Calculated properties

O6 Rb2 Se2 Zn1 in R-3m
functional: HSE06 hybrid DFT
theoretical smallest direct gap: 6.07 eV

Cs6Tl2Pb7 in P1
functional: HSE06 hybrid DFT
theoretical smallest direct gap: 1.16 eV

Ag1 Al3 Te5 in P21
functional: HSE06 hybrid DFT
theoretical smallest direct gap: 2.21 eV

TiSnF8 in P2
functional: HSE06 hybrid DFT
theoretical smallest direct gap: 6.35 eV